Simulation summary

When cubic SrNbO3 (biaxial ε∥ = +2%, (001) plane) is calculated with PBEsol, the DOS near EF (about ±0.2 eV) is 0.248 states/eV per atom and the average in-plane stress (σxx + σyy)/2 (tensile > 0) is 7.232 GPa.

When In2B4PSb5 (space group P3m1) (biaxial ε∥ = -0.75%, (0001) plane) is calculated with rev-vdW-DF2 (remark: doubtful), the elastic strain energy is 1.247 meV per atom.

When ordered In0.6Al0.4P0.6As0.4 (space group R3m) is calculated with HSE06, the theoretical direct band gap is 1.471 eV.

When Sr2ZrSnO6 (space group C2/m) is calculated with optB88-vdW (remark: doubtful: it includes the strain energy of another functional's geometry), the enthalpy of formation is -3.12 eV/atom.

We ran PBEsol on Co2CuAl4 (space group I4/mmm) (remark: doubtful) and found that its elastic modulus C12 is 66.60 GPa.

We ran PBEsol on Sc2Ti2CdSb (space group I4mm) and found that its enthalpy of formation is -0.36 eV/atom.

We ran PBEsol on ZrMnPd6 (space group P4/mmm) and found that its mass density is 10.85 g/cm3, its average nearest-neighbor distance is 2.747 Å, its lattice constant a is 5.534 Å, its cell parameter along the c axis is 3.921 Å and its average distance from the Zr site to its 12 nearest neighbors is 2.781 Å.

When ordered La2PtPdAs1.5P0.5 (space group C2) (biaxial ε∥ = +1%, (001) plane) is calculated with HSE06, the theoretical energy band gap is 0.00 eV.

When Zr2Rh4NiPd (space group Cmmm) is calculated with vdW-DF-C09, the DOS near EF (about ±0.2 eV) is 1.054 states/eV per atom.

When TmMn2Ge2 (space group I4/mmm) (biaxial ε∥ = +3%, (110) plane) is calculated with HSE06, the theoretical energy band gap is 0.00 eV.

When AgMgPS2O2 (space group C2) is calculated with r2SCAN, the theoretical energy band gap is 2.82 eV.

We ran MACE-MPA-0 (machine-learned potential) on Pd3Co3Ni (space group I4mm) and found that its frequency of the lowest Γ-point optical mode (negative values denote imaginary frequencies) is 75.62 cm-1.

When ordered W0.6Mo0.4N (space group Cm) (+1% biaxial (001) strain at constant perpendicular cell length) is calculated with LDA, the DOS near EF (about ±0.2 eV) is 0.534 states/eV per atom.

We ran PBEsol on ordered Sn0.5Ge0.5Sc2Te4 (space group R3m) and found that its atomic volume is 32.0 Å³ per atom.

When molybdenum(VI) fluoride (space group P-31m) (at p = 1 GPa) is calculated with HSE06+D3, the lattice constant a is 4.930 Å, the cell parameter along the c axis is 4.643 Å, the mass density is 3.567 g/cm3, the average nearest-neighbor distance is 1.821 Å, the shortest Mo nearest-neighbour distance is 1.821 Å and the longest Mo bond length in the first coordination shell is 1.821 Å. Experiment gives MoF6 (orthorhombic, Pnma) at ambient pressure a density of 3.393 g/cm³ (173.83 K).

When Zr4ZnC2Bi (space group P-6m2) (+2% biaxial (10-10) strain at constant perpendicular cell length) is calculated with r2SCAN, the theoretical energy band gap is 0.00 eV.

We ran TM on MgPtSi (space group Pnma) and found that its enthalpy of formation is -0.70 eV/atom.

When InAlWO6 (space group P-31c) (biaxial ε∥ = -1.2%, (11-20) plane) is calculated with PBEsol, the me* is 0.98 m_e.

When Sr2HfPbO6 (space group R3) is calculated with HSE06 (remark: doubtful: it includes the strain energy of another functional's geometry), the enthalpy of formation is -2.57 eV/atom.

We ran r2SCAN on TiMo2TaTe8 (space group P-6m2) (remark: doubtful: it includes the strain energy of another functional's geometry) and found that its enthalpy of formation is -0.42 eV/atom.

We ran r2SCAN on PuRh2Si2 (space group I4/mmm) (remark: not the ground state) and found that its atomic volume is 16.5 Å³ per atom.

When HfSnPt2S8 (space group P2/m) is calculated with vdW-DF3-opt1, the DOS near EF (about ±0.4 eV) is 0.183 states/eV per atom.

When Sc3ZnO (space group Cmcm) is calculated with HSE06, the theoretical energy band gap is 0.00 eV.

When ordered HgSe0.5Te0.5 (space group C2) is calculated with r2SCAN, the atomic volume is 32.5 Å³ per atom.